Calculations on SnZr2Se3S3 [P1, no. 1] with HISS yield a computed minimum direct energy gap of 1.551 eV.
When LiNbO3 (R3c) is measured, the static permittivity is 28 (single crystal, 298 K, component along modulating field). Calculations on lithium metaniobate (LiNbO3) [P-1, no. 2] with DFT (PBEsol) yield an εs of 16.2.
With PET-MAD-S 1.6 (machine-learned potential), we obtain for CsLaTe2 [R-3m] a lowest zone-center optical phonon frequency (negative if imaginary) of 53.31 cm-1, a direction-averaged lattice contribution to the thermal conductivity at 300 K of 1.507 W/(m K), a phonon thermal conductivity perpendicular to the c-axis at 300 K of 1.601 W/(m K), a c-axis phonon thermal conductivity κph at T = 300 K of 1.319 W/(m K) and an isotopically pure lattice thermal conductivity κ_pure at 300 K, averaged over x, y and z of 1.513 W/(m K).
Calculations on ZnGa2S2Te2 [C2] with r2SCAN meta-GGA yield an enthalpy of formation of -0.64 eV/atom.
Calculations on Au2ZnSb [R3m, no. 160] with DFT (PBEsol) yield a lowest zone-center optical phonon frequency (negative if imaginary) of 72.45 cm-1.
With r2SCAN meta-GGA, we obtain for MoRu2Ni [P-6m2] an e-ph resistivity at 300 K (I ∥ ab) of 26.74 μΩ-cm, an e-ph resistivity at 300 K (I ∥ c) of 36.74 μΩ-cm, an electron-phonon coupling constant λ of 0.887 and an electron mean free path (EMFP) at 300 K of 2.300 nm.
Calculations on KYSeTe [R3m, no. 160] with r2SCAN meta-GGA yield a calculated density of 4.306 g/cm^3, a mean nearest-neighbour (NN) spacing of 3.065 Å, a lattice parameter a of 4.338 Å, a lattice parameter c of 23.75 Å and an average of the 6 shortest interatomic distances from the K site of 3.410 Å.
With AM05, we obtain for CsRbNaAlH6 [F-43m, no. 216] a volume per atom of 15.0 Å3/atom.
With PET-OMat-S (machine-learned potential), we obtain for Mg3Zn2S2SeTe2 [Cm, no. 8] an aggregate shear-wave velocity VS of 2.224 km s⁻¹ and an elastic Debye temperature θD of 248.8 K.
Calculations on In2B4P3Sb3 [P3m1, no. 156] with HSE06 hybrid DFT yield a volume per atom of 19.2 Å3/atom.
Calculations on PdAu7 [Fm-3m, no. 225] with HSE06 hybrid DFT yield an enthalpy of formation of -0.06 eV/atom.
Calculations on Y2Ni2Ga [Immm, no. 71] (ε_biax = +1.5% in the (001) plane, all other strains zero) with DFT-LDA yield an electronic DOS in a window of about ±0.2 eV centered on the Fermi energy of 0.688 states/eV per atom, a ΔE vs. the undeformed cell of 6.238 meV atom⁻¹ and a ⟨σ∥⟩ (tension positive) of 3.731 GPa.
With HSE06+D3(BJ), we obtain for TaWS3Te [P3m1, no. 156] an elastic modulus C33 of 98.19 GPa, an elastic modulus C44 of 20.24 GPa and a polycrystalline Poisson's ratio ν (Hill average) of 0.231.
With MACE-MPA-0 (machine-learned potential), we obtain for IrRhZnGa [F-43m, no. 216] (remark: without LO-TO splitting) an ω_max(Γ) of 196 cm-1.
Calculations on Mn3FeAl4 [P4/mmm, no. 123] (biaxial ε∥ = +1.5%, (110) plane) with SevenNet-0 (machine-learned potential) yield a lowest zone-center optical phonon frequency (negative if imaginary) of 98.17 cm-1.
With AM05, we obtain for KRhS2 [P-3m1] a harmonic average of the effective mass of holes over crystal directions of 1.300 m₀.